{"compound": "Ga2 In2 P1 Sb3", "space_group": "No. 35", "system": "(1+1) SL", "method": "GGA-PBEsol", "remark": "doubtful: it includes the strain energy of another functional's geometry", "formation energy [eV/atom]": -0.09}
{"compound": "Co4 Ir1 Pd1 Pt2", "space_group": "No. 10", "system": "(1+1) SL", "method": "GGA-PBEsol", "total magnetic moment per atom [μ_B/atom]": 1.06}
{"compound": "gallium selenide (GaSe)", "system": "nanosheet", "method": "r2SCAN+D3(BJ)", "unit-cell parameter a [angstrom]": 3.752, "average nearest-neighbor distance ⟨d_NN⟩ [angstrom]": 2.446, "z_max − z_min of the atomic positions [angstrom]": 4.755}
{"compound": "Al2 Co1 Ir1", "space_group": "No. 123", "method": "DFT-LDA", "DOS near E_F (about ±0.4 eV) [states/eV per atom]": 0.351}
{"compound": "S1 Se1 W1", "system": "nanosheet", "method": "DFT-LDA", "remark": "doubtful", "conduction band minimum below the vacuum level [eV]": 3.51}
{"compound": "Hf1 S2 Te2 Zr1", "space_group": "No. 6", "method": "r²SCAN", "remark": "doubtful: it includes the strain energy of another functional's geometry", "formation energy [eV/atom]": -1.39}
{"compound": "Ge1 Si1", "space_group": "No. 119", "system": "(3+3) SL", "method": "PET-OMat-S (machine-learned potential)", "volume per atom [Å^3/atom]": 22.0}
{"compound": "Mo1 N2 W1", "space_group": "No. 164", "system": "(1+1) SL", "method": "PET-OMat-S (machine-learned potential)", "volume per atom [Å^3/atom]": 10.1}
{"compound": "TaSSe", "system": "sheet, two layers, parallel, Se over Ta", "method": "PBE+D3(BJ)", "DOS near E_F (about ±0.2 eV) [states/eV per atom]": 0.768, "bilayer binding energy [J m-2]": 0.536}
{"compound": "Ga1 Ni3", "space_group": "No. 221", "measured": "Ga1 Ni3 (Pm-3m): saturation moment per atom 0.122 μB (doped with 1 at.% Fe; printed per Fe atom, magnetization)", "method": "DFT-LDA", "total magnetic moment per atom [μ_B/atom]": 0.17}
{"compound": "titanium diselenide (TiSe₂)", "system": "nanosheet, bilayer, parallel stacking, Se above subsurface Se", "method": "SCAN", "vacuum work function [eV]": 5.46}
{"compound": "Ge2 Ni2 Pt1 Ru1 Si2", "space_group": "No. 6", "system": "(1+1) SL", "method": "revPBE", "remark": "doubtful: it relaxed to a cell whose proportions differ from the given one's by over 8%", "DOS near E_F (about ±0.4 eV) [states/eV per atom]": 0.365}
{"compound": "TaTiCo4Al2", "space_group": "P4/mmm", "system": "2 + 2 superlattice", "method": "PET-OMat-S (machine-learned potential)", "volume per atom [Å^3/atom]": 12.7}
{"compound": "LiAgGa2O4", "space_group": "P3m1", "system": "1 + 1 superlattice", "method": "HSEsol", "calculated band gap E_g [eV]": 0.16}
{"compound": "SnS2", "system": "sheet, two layers, turned 180°, S over S", "method": "PBE+D3(BJ)", "IP [eV]": 6.73}
{"compound": "Pb2Sn2TeSSe2", "space_group": "P4/mmm", "system": "3 + 3 superlattice", "method": "GGA-PBEsol", "formation energy [eV/atom]": -0.42}
{"compound": "BiSbSTe2", "system": "sheet, two layers, parallel, Te over S", "method": "r2SCAN+rVV10", "remark": "doubtful", "conduction band minimum below the vacuum level [eV]": 5.70}
{"compound": "S1 Se5 Zn6", "space_group": "No. 8", "method": "PET-MAD-S 1.6 (machine-learned potential)", "arithmetic mean of the Voigt and Reuss shear moduli [GPa]": 29.28, "Young's modulus (Voigt–Reuss–Hill average) [GPa]": 76.01, "ν_VRH": 0.298, "isotropic aggregate V_P [km/s]": 4.469, "transverse sound velocity v_t of the polycrystalline aggregate [km/s]": 2.397, "elastic Debye temperature θ_D [K]": 283.4}
{"compound": "lead selenide (PbSe)", "system": "nanosheet, double layer, interlayer rotation 180°, Pb–Pb eclipsed across the interface", "method": "HSE06@PBE", "remark": "doubtful", "conduction band minimum below the vacuum level [eV]": 5.56}
{"compound": "GaS", "system": "sheet, two layers, parallel, S over Ga", "method": "revPBE+D3(BJ)", "calculated minimum direct band gap [eV]": 2.287}
{"compound": "Pt1 Se1 Te1", "system": "nanosheet, 180°-twisted bilayer, Te-on-Se stacking", "method": "HSEsol", "remark": "doubtful", "IP [eV]": 6.01}
{"compound": "Ga1 In1 S1 Te1", "system": "nanosheet", "method": "r2SCAN+D3(BJ)-ATM", "remark": "doubtful", "IP [eV]": 5.55}
{"compound": "As2 Sc2 Se2 Zr1", "space_group": "No. 47", "method": "GGA-PBE", "formation energy [eV/atom]": -1.27}
{"compound": "Ge1 S4 Sb2", "system": "nanosheet, bilayer, 0° twist, S atop Ge", "method": "rev-vdW-DF2", "unit-cell parameter a [angstrom]": 3.846, "average nearest-neighbor distance ⟨d_NN⟩ [angstrom]": 2.657, "z_max − z_min of the atomic positions [angstrom]": 23.02, "distance between the centres of the two layers [angstrom]": 12.98}